rMS-RPBEl predicts that a neutral Sc vacancy in ScPd2Pb [Fm-3m] (32-atom cell) has a DOS near EF (about ±0.4 eV) of 0.492 states/eV per atom.
r2SCAN+SOC gives a neutral hafnium-on-tantalum antisite (Hf_{Ta}) (site 2 of 3) in C6HfTa5 [P-3m1] (supercell size: 48 atoms) a DOS near EF (about ±0.4 eV) of 0.289 states/eV per atom.
r2SCAN+D3(BJ) gives a vanadium-on-niobium substitution (site 1 of 2) in NbSe2 [P6_3/mmc] (sublattice concentration 1/12) a DOS near EF (about ±0.4 eV) of 0.453 states/eV per atom, a spin polarization around the Fermi energy of -26.64 %, a total spin moment ms of the cell of 3.35 μ_B and a maximum spin magnetic moment on a single atom of 1.654 μ_B.
HISS predicts that a bismuth-on-silver substitution (Bi_{Ag}) in AgCo2S4 [I4_1/amd] (sublattice concentration 1/4) has a DOS near EF (about ±0.4 eV) of 0.166 states/eV per atom.